| crystal | system | functional | remark | E − E_Pca2_1 [meV per formula unit] |
|---|---|---|---|---|
| antipolar orthorhombic (Pbca) Hf$_{0.75}$Zr$_{0.25}$O$_2$ doped with 3.12 cat.% Ge | 0 GPa, Hf$_{23}$Zr$_8$GeO$_{64}$ quasirandom supercell, single configuration | DFT-PBEsol | not checked against measurements | -4.7 |
| antipolar orthorhombic (Pbca) Hf0.5Zr0.5O2 with Mg on 3.12% of the cation sites and Ta on 6.25% of the cation sites | stress-free, one quasi-random Zr15Hf14Ta2MgO64 cell | r2SCAN+rVV10 | not checked against measurements | -16.2 |
| antipolar orthorhombic (Pbca) Hf0.5Zr0.5O2 with Si on 6.25% of the cation sites and Ce on 6.25% of the cation sites | stress-free, one quasi-random Hf14Zr14Si2Ce2O64 cell | HSE06 on r2SCAN+rVV10 geometries | not checked against measurements | 26.1 |
| Na-doped antipolar orthorhombic Pbca ZrO$_2$ with 6.25% Na on the cation sites and 4.69% charge-compensating O vacancies on the O sites | 0 GPa, Zr$_{30}$Na$_2$O$_{61}$ quasirandom supercell, single configuration | DFT-PBEsol | not checked against measurements | -21.5 |
| non-polar orthorhombic (Pbcn) Hf0.5Zr0.5O2 with Se on 1.56% of the anion sites | stress-free, one quasi-random Hf16Zr16O63Se cell | DFT-PBEsol | not checked against measurements | 61.1 |
| tetragonal (P42/nmc) phase of ZrO$_2$ doped with Eu on 6.25% of cation sites, with 1.56% of the O sites vacant for charge compensation | 0 GPa, Zr$_{30}$Eu$_2$O$_{63}$ quasirandom supercell, single configuration | HSE06 on r2SCAN+rVV10 geometries | the same calculation in r2SCAN+rVV10 missed its lab check | 6.2 |
| tetragonal Hf$_{0.25}$Zr$_{0.75}$O$_2$:Ge (P42/nmc, Ge at 3.12% of cations) | 0 GPa, Zr$_{24}$Hf$_7$GeO$_{64}$ quasirandom supercell, single configuration | HSE06 on r2SCAN+rVV10 geometries | the same calculation in r2SCAN+rVV10 missed its lab check | 12.4 |
| non-polar orthorhombic (Pbcn) HfO2 with Si on 6.25% of the cation sites and Ti on 6.25% of the cation sites | stress-free, one quasi-random Hf28Si2Ti2O64 cell | DFT-PBEsol | not checked against measurements; the polar phase is strongly distorted | 15.7 |
| tetragonal (P42/nmc) ZrO2 with Mg on 3.12% of the cation sites and Mo on 3.12% of the cation sites | stress-free, one quasi-random Zr30MgMoO64 cell | DFT-r2SCAN | the same calculation in r2SCAN+rVV10 missed its lab check | 10.9 |
| Sc,V co-doped antipolar orthorhombic Pbca ZrO$_2$ with 9.38% Sc and 9.38% V on the cation sites | 0 GPa, Zr$_{26}$Sc$_3$V$_3$O$_{64}$ quasirandom supercell, single configuration | DFT-PBEsol | not checked against measurements | 17.3 |
| Hf$_{0.5}$Zr$_{0.5}$O$_2$:Ba,Ta (3.12 and 6.25 cat%, respectively) in the monoclinic P21/c phase | 0 GPa, Zr$_{15}$Hf$_{14}$Ta$_2$BaO$_{64}$ quasirandom supercell, single configuration | HSE06 on r2SCAN+rVV10 geometries | not checked against measurements | -56.0 |
| Hf$_{0.5}$Zr$_{0.5}$O$_2$ in the tetragonal P42/nmc phase with 6.25% yttrium and 3.12% tungsten substitution on the cation sublattice | 0 GPa, Zr$_{15}$Hf$_{14}$Y$_2$WO$_{64}$ quasirandom supercell, single configuration | DFT (LDA) | the same calculation in r2SCAN+rVV10 missed its lab check | 16.4 |
| Eu-doped antipolar orthorhombic Pbca Hf$_{0.5}$Zr$_{0.5}$O$_2$ with 12.5% Eu on the cation sites and 3.12% charge-compensating O vacancies on the O sites | 0 GPa, Hf$_{14}$Zr$_{14}$Eu$_4$O$_{62}$ quasirandom supercell, single configuration | HSE06 on r2SCAN+rVV10 geometries | not checked against measurements | 1.7 |
| P21/c monoclinic phase of HfO$_2$ with Eu dopants at 6.25% of cation sites and charge-neutralizing O vacancies at 1.56% of sites | 0 GPa, Hf$_{30}$Eu$_2$O$_{63}$ quasirandom supercell, single configuration | HSE06 on r2SCAN+rVV10 geometries | not checked against measurements | -58.0 |
| non-polar orthorhombic (Pbcn) HfO2 with Sr on 3.12% of the cation sites, compensating vacancies on 1.56% of the O sites and uncompensated vacancies on 1.56% of the O sites | stress-free, one quasi-random Hf31SrO62 cell | DFT-PBEsol | not checked against measurements | 81.4 |
| Pbca ZrO$_2$ with 12.5% Al on the cation sublattice, charge-compensating vacancies on 3.12% of O sites and plane-by-plane dopant filling of adjacent cation planes perpendicular to the polar phase's c axis | Zr$_{28}$Al$_4$O$_{62}$ cell at its equilibrium lattice parameters | r2SCAN+rVV10 | not checked against measurements; the polar phase is strongly distorted | 22.6 |